{"compound": "diamond cubic Si", "space_group": "#227", "system": "tellurium on a lattice site, zero net charge", "method": "r2SCAN meta-GGA", "remark": "rough, as its electronic state depends on the k-points", "displacement of Te from the lattice site [Å]": 0.04}